DFT results

Calculations on an O atom (bonded to 2 In and 1 Ga; 3.25 Å from the defect) at an O vacancy holding two H (charge +2; as one H on metal and a hydroxyl; the missing O was bonded to 2 In and 2 Zn; nearest metals Zn at 1.7 Å, Zn at 1.9 Å, In at 2.9 Å, In at 3.4 Å and Ga at 3.5 Å) in amorphous InGaZnO4 (cooled at 270 K/ps) with LAK on r2SCAN geometries (remark: such values missed their lab check; a learned potential made the glass; includes a lasting rearrangement of the glass) yield a ¹⁷O quadrupole coupling C_Q (eQV_zz/h) of 4.41 MHz.